First-principles data

Compound & Symmetry & Case & expt. & Functional & Remark & Result \\
\hline
Cd6SeTe5 & No. 65 & - & - & DFT (PBEsol) & - & near-Fermi-level density of states (DOS, window half-width ≈ 0.4 eV) 0.438 states/eV per atom \\
NaLiVO2 & No. 8 & -0.75% uniaxial deformation along [010] & - & DFT (PBE) & - & near-Fermi-level density of states (DOS, window half-width ≈ 0.4 eV) 0.436 states/eV per atom; largest local magnetic moment (spin contribution) 1.775 μB; energy relative to the unstrained structure 0.426 meV atom⁻¹; axial stress under uniaxial loading (tensile positive) -1.268 GPa \\
Mn3InC & Pm-3m & spins ferromagnetic & - & AM05 & - & near-Fermi-level density of states (DOS, window half-width ≈ 0.4 eV) 0.970 states/eV per atom; spin polarisation of the electronic states near the Fermi level -28.89 %; largest local magnetic moment (spin contribution) 1.490 μB \\
HfNbTi2O8 & No. 35 & - & - & r2SCAN meta-GGA & - & near-Fermi-level density of states (DOS, window half-width ≈ 0.4 eV) 0.297 states/eV per atom; spin polarisation of the electronic states near the Fermi level 69.84 %; largest local magnetic moment (spin contribution) 0.404 μB \\
TaW3Mo2N6 & No. 156 & under biaxial strain of -1.6% in the (0001) plane & - & SCAN & - & near-Fermi-level density of states (DOS, window half-width ≈ 0.4 eV) 0.468 states/eV per atom \\
Au2In6Sn & No. 164 & - & - & r2SCAN meta-GGA & doubtful & near-Fermi-level density of states (DOS, window half-width ≈ 0.4 eV) 0.309 states/eV per atom \\
TaTiN2 & No. 174 & - & - & PBE+rVV10L & - & near-Fermi-level density of states (DOS, window half-width ≈ 0.4 eV) 0.359 states/eV per atom \\
B6N5Sb & No. 8 & - & - & DFT (PBE) & doubtful & near-Fermi-level density of states (DOS, window half-width ≈ 0.4 eV) 0.142 states/eV per atom \\
NbWMo2Se8 & No. 187 & +0.75% uniaxial deformation along [1-100] & - & rev-vdW-DF2 & - & near-Fermi-level density of states (DOS, window half-width ≈ 0.4 eV) 0.247 states/eV per atom \\
Tl-2201 (Tl2Ba2CuO6) & No. 139 & under biaxial strain of +0.75% in the (100) plane & - & DFT (PBE) & doubtful & near-Fermi-level density of states (DOS, window half-width ≈ 0.4 eV) 0.121 states/eV per atom; mean in-plane stress σ_∥ (positive = tensile) 0.944 GPa; spin polarisation of the electronic states near the Fermi level -7.70 % \\
Ni7Al2Ga2 & No. 187 & - & - & LAK & - & near-Fermi-level density of states (DOS, window half-width ≈ 0.4 eV) 0.630 states/eV per atom \\
Sn4GeSi7 & No. 8 & - & - & DFT-LDA & - & near-Fermi-level density of states (DOS, window half-width ≈ 0.4 eV) 0.142 states/eV per atom \\
GeGaSb3Te7 & P3m1 & - & - & WC & - & near-Fermi-level density of states (DOS, window half-width ≈ 0.4 eV) 0.284 states/eV per atom \\
In2AuSb3 & Cm & Imm2 order & - & LAK & - & near-Fermi-level density of states (DOS, window half-width ≈ 0.4 eV) 0.456 states/eV per atom \\
Ti5Ga4 & No. 193 & under biaxial strain of -2.4% in the (0001) plane & - & r2SCAN meta-GGA & - & near-Fermi-level density of states (DOS, window half-width ≈ 0.4 eV) 0.948 states/eV per atom; energy relative to the unstrained structure 17.30 meV atom⁻¹; mean in-plane stress σ_∥ (positive = tensile) -7.728 GPa \\
ordered W0.75Mo0.25Ge0.25Si1.75 & No. 38 & under biaxial strain of -3% in the (010) plane & - & r2SCAN meta-GGA & - & near-Fermi-level density of states (DOS, window half-width ≈ 0.4 eV) 0.102 states/eV per atom; energy relative to the unstrained structure 44.32 meV atom⁻¹; mean in-plane stress σ_∥ (positive = tensile) -18.23 GPa \\
TiMo3Co8 & P-4m2 & - & - & DFT (PBEsol) & - & near-Fermi-level density of states (DOS, window half-width ≈ 0.4 eV) 1.587 states/eV per atom; spin polarisation of the electronic states near the Fermi level -12.53 %; largest local magnetic moment (spin contribution) 0.568 μB \\
TaNb5N6 & P-62m & +0.8% biaxial strain in the (0001) plane & - & DFT-LDA & - & near-Fermi-level density of states (DOS, window half-width ≈ 0.4 eV) 0.220 states/eV per atom; energy relative to the unstrained structure 2.964 meV atom⁻¹; mean in-plane stress σ_∥ (positive = tensile) 5.827 GPa \\
ordered Ta0.5Nb0.5Al3 & No. 12 & under biaxial strain of +3.6% in the (001) plane & - & DFT-LDA & - & near-Fermi-level density of states (DOS, window half-width ≈ 0.4 eV) 0.209 states/eV per atom \\
SnZr2WSe8 & No. 156 & - & - & optB88-vdW & - & near-Fermi-level density of states (DOS, window half-width ≈ 0.4 eV) 0.283 states/eV per atom \\
ScHfMo2Ga2 & Amm2 & -3% uniaxial strain along [010] & - & DFT (PBEsol) & doubtful: the average over energy may be far from the value at the Fermi level itself, and can even change the other way & near-Fermi-level density of states (DOS, window half-width ≈ 0.4 eV) 0.715 states/eV per atom \\
ZrNbRu2Si2 & No. 6 & +2% uniaxial deformation along [100] & - & DFT (PBE) & - & near-Fermi-level density of states (DOS, window half-width ≈ 0.4 eV) 0.668 states/eV per atom; energy relative to the unstrained structure 3.650 meV atom⁻¹; axial stress under uniaxial loading (tensile positive) 3.940 GPa \\
WSi2C3 & P3m1 & - & - & RPBE & doubtful: the average over energy may be far from the value at the Fermi level itself, and can even change the other way & near-Fermi-level density of states (DOS, window half-width ≈ 0.4 eV) 0.300 states/eV per atom \\
NiAs-type CrTe & - & ferromagnetic (10-10) planes stacked antiferromagnetically & CrTe (NiAs type, P63/mmc): ordered moment = 2.45 μB (for Cr) & DFT (PBE) & - & near-Fermi-level density of states (DOS, window half-width ≈ 0.4 eV) 0.673 states/eV per atom; largest local magnetic moment (spin contribution) 3.080 μB \\